Simulation summary

YNiAl (Pnma) / r²SCAN / plasma frequency: 3.22 eV / RMS Fermi velocity: 3.72 ×10⁵ m/s / ρ0λ product: 19.6 ×10⁻¹⁶ Ω m² / lowest free-carrier plasma energy: 2.62 eV / maximum plasma frequency: 3.63 eV / electrical resistivity times electron mean free path (ρ·λ) for transport along the best axis: 16.4 ×10⁻¹⁶ Ω m²
Ce6PuO12 (R-3, #148) / r²SCAN+U / plasma frequency: 0.27 eV / RMS Fermi velocity: 0.15 ×10⁵ m/s / ρ0λ product: 114 ×10⁻¹⁶ Ω m² / lowest free-carrier plasma energy: 0.26 eV / maximum plasma frequency: 0.28 eV / electrical resistivity times electron mean free path (ρ·λ) for transport along the best axis: 114 ×10⁻¹⁶ Ω m²
TbNi3Ga2 (P6/mmm, #191) / r²SCAN / plasma frequency: 4.02 eV / RMS Fermi velocity: 4.37 ×10⁵ m/s / ρ0λ product: 14.9 ×10⁻¹⁶ Ω m² / lowest free-carrier plasma energy: 2.14 eV / maximum plasma frequency: 6.26 eV / electrical resistivity times electron mean free path (ρ·λ) for transport along the best axis: 6.56 ×10⁻¹⁶ Ω m²
Ti4C2SbS (P-6m2, #187) / r²SCAN / plasma frequency: 3.91 eV / RMS Fermi velocity: 4.34 ×10⁵ m/s / ρ0λ product: 15.7 ×10⁻¹⁶ Ω m² / lowest free-carrier plasma energy: 2.67 eV / maximum plasma frequency: 4.40 eV / electrical resistivity times electron mean free path (ρ·λ) for transport along the best axis: 12.4 ×10⁻¹⁶ Ω m²
VNi3Rh (Cm, #8) / r²SCAN / plasma frequency: 3.22 eV / RMS Fermi velocity: 2.05 ×10⁵ m/s / ρ0λ product: 11.4 ×10⁻¹⁶ Ω m² / lowest free-carrier plasma energy: 2.97 eV / maximum plasma frequency: 3.55 eV / electrical resistivity times electron mean free path (ρ·λ) for transport along the best axis: 9.54 ×10⁻¹⁶ Ω m²
Sr4CaAg2 (P2_1/m, #11) / r²SCAN / plasma frequency: 2.40 eV / RMS Fermi velocity: 3.12 ×10⁵ m/s / ρ0λ product: 29.1 ×10⁻¹⁶ Ω m² / lowest free-carrier plasma energy: 2.33 eV / maximum plasma frequency: 2.45 eV / electrical resistivity times electron mean free path (ρ·λ) for transport along the best axis: 27.8 ×10⁻¹⁶ Ω m²
Ta4MoIr5 (P4/mmm) / r²SCAN / plasma frequency: 7.13 eV / RMS Fermi velocity: 6.63 ×10⁵ m/s / ρ0λ product: 6.88 ×10⁻¹⁶ Ω m² / lowest free-carrier plasma energy: 6.18 eV / maximum plasma frequency: 7.56 eV / electrical resistivity times electron mean free path (ρ·λ) for transport along the best axis: 5.93 ×10⁻¹⁶ Ω m²
La3Ni2Pt2Ge4 (Immm, #71) / r²SCAN / plasma frequency: 3.28 eV / RMS Fermi velocity: 3.30 ×10⁵ m/s / ρ0λ product: 16.8 ×10⁻¹⁶ Ω m² / lowest free-carrier plasma energy: 2.47 eV / maximum plasma frequency: 3.82 eV / electrical resistivity times electron mean free path (ρ·λ) for transport along the best axis: 12.2 ×10⁻¹⁶ Ω m²
Ba2Au3InAl4 (P-4m2, #115) / r²SCAN / plasma frequency: 4.20 eV / RMS Fermi velocity: 5.61 ×10⁵ m/s / ρ0λ product: 16.6 ×10⁻¹⁶ Ω m² / lowest free-carrier plasma energy: 2.54 eV / maximum plasma frequency: 4.82 eV / electrical resistivity times electron mean free path (ρ·λ) for transport along the best axis: 12.7 ×10⁻¹⁶ Ω m²
La2RhIrP2O2 (P-4m2, #115) / r²SCAN / plasma frequency: 3.30 eV / RMS Fermi velocity: 3.97 ×10⁵ m/s / ρ0λ product: 20.5 ×10⁻¹⁶ Ω m² / lowest free-carrier plasma energy: 0.24 eV / maximum plasma frequency: 4.04 eV / electrical resistivity times electron mean free path (ρ·λ) for transport along the best axis: 13.7 ×10⁻¹⁶ Ω m²
La2PdPt6B (R-3m, #166) / r²SCAN / plasma frequency: 3.65 eV / RMS Fermi velocity: 3.65 ×10⁵ m/s / ρ0λ product: 14.9 ×10⁻¹⁶ Ω m² / lowest free-carrier plasma energy: 3.45 eV / maximum plasma frequency: 4.03 eV / electrical resistivity times electron mean free path (ρ·λ) for transport along the best axis: 12.1 ×10⁻¹⁶ Ω m²
LuIn2Sn (P4/mmm, #123) / r²SCAN / plasma frequency: 7.01 eV / RMS Fermi velocity: 10.4 ×10⁵ m/s / ρ0λ product: 11.3 ×10⁻¹⁶ Ω m² / lowest free-carrier plasma energy: 6.85 eV / maximum plasma frequency: 7.31 eV / electrical resistivity times electron mean free path (ρ·λ) for transport along the best axis: 10.5 ×10⁻¹⁶ Ω m²